Calculations on InGaN<sub>2</sub> (indium gallium nitride) [P-4m2] with N12 yield a volume per atom of 13.2 Å^3/atom.
Calculations on MgCdPt2In2 [P-4m2] (+1% biaxial strain in the (001) plane) with r2SCAN yield a (001) out-of-plane strain of -1.094 %.
With sX-LDA, we obtain for ScBr<sub>2</sub>I [C2/m] a volume per atom of 31.8 Å^3/atom.
Calculations on intermetallic MgLaCd<sub>2</sub> [Fm-3m] with PBEsol yield an electron-phonon coupling strength λ of 0.324 and an electronic mean free path ℓ at 300 K of 9.336 nm.